1. Tl4CaCd3F12 (space group Im-3m): DFT (r2SCAN) electron density of states mass 0.91 m_e, effective density of conduction states at 300 K 2.2e+19 per cm³, distance to the next conduction band 0.00 eV, hole mass 1.1 m_e, hole density of states mass 1.1 m_e, effective density of valence states at 300 K 2.7e+19 per cm³
2. Ba2AlSbTe5 (space group Pnma): r2SCAN+rVV10 electron density of states mass 1.3 m_e, effective density of conduction states at 300 K 3.6e+19 per cm³, distance to the next conduction band 0.00 eV, hole mass 1.9 m_e, hole density of states mass 5.5 m_e, effective density of valence states at 300 K 3.2e+20 per cm³
3. C7H7BrN2O (space group P2_1): r2SCAN+rVV10 electron density of states mass 4.4 m_e, effective density of conduction states at 300 K 2.3e+20 per cm³, distance to the next conduction band 0.00 eV, hole mass 3.3 m_e, hole density of states mass 4.6 m_e, effective density of valence states at 300 K 2.5e+20 per cm³
4. Ca5MnSe6 (space group C2/m): r2SCAN+rVV10 electron density of states mass 1.2 m_e, effective density of conduction states at 300 K 3.4e+19 per cm³, distance to the next conduction band of its spin 0.36 eV, hole mass 2.2 m_e, hole density of states mass 3.0 m_e, effective density of valence states at 300 K 1.3e+20 per cm³
5. SrLaAlS4 (space group P2_1/m): DFT (r2SCAN) electron density of states mass 0.67 m_e, effective density of conduction states at 300 K 1.4e+19 per cm³, distance to the next conduction band 0.92 eV, hole mass 0.79 m_e, hole density of states mass 1.6 m_e, effective density of valence states at 300 K 5.3e+19 per cm³
6. Fr3Cd2Cl7 (space group I4/mmm): r2SCAN+rVV10 electron density of states mass 0.51 m_e, effective density of conduction states at 300 K 9.2e+18 per cm³, distance to the next conduction band 1.10 eV, hole mass 2.0 m_e, hole density of states mass 7.9 m_e, effective density of valence states at 300 K 5.6e+20 per cm³
7. Ba3Dy2O5Cl2 (space group I4/mmm): DFT (r2SCAN) electron density of states mass 0.67 m_e, effective density of conduction states at 300 K 1.4e+19 per cm³, distance to the next conduction band 0.31 eV, hole mass 1.3 m_e, hole density of states mass 3.9 m_e, effective density of valence states at 300 K 1.9e+20 per cm³
8. CaHf15O31 (space group P1): DFT (r2SCAN) electron density of states mass 3.3 m_e, effective density of conduction states at 300 K 1.5e+20 per cm³, distance to the next conduction band 0.83 eV, hole mass 3.8 m_e, hole density of states mass 5.4 m_e, effective density of valence states at 300 K 3.1e+20 per cm³